rutile NiF₂ (P4₂/mnm) | r²SCAN+U, quasi-harmonic to first order | average linear thermal expansion coefficient at 300 K (r2SCAN+U) 7.6 10⁻⁶/K | mean linear thermal expansion coefficient from 300 to 1000 K calculated with r2SCAN+U 9.3 10⁻⁶/K | Grüneisen γ (r²SCAN+U, 300 K) 0.89 | r2SCAN+U thermal pressure coefficient at 300 K 2.75 MPa/K [experimental value: linear thermal expansion coefficient 7.2 10⁻⁶/K (rutile, in the basal plane, 298 K), Grüneisen parameter 0.88]
nickel manganese oxide Ni₃MnO₄ (Cmmm) | r²SCAN+U, quasi-harmonic to first order | average linear thermal expansion coefficient at 300 K (r2SCAN+U) 9.9 10⁻⁶/K | mean linear thermal expansion coefficient from 300 to 1000 K calculated with r2SCAN+U 11.5 10⁻⁶/K | Grüneisen γ (r²SCAN+U, 300 K) 1.61 | r2SCAN+U thermal pressure coefficient at 300 K 5.72 MPa/K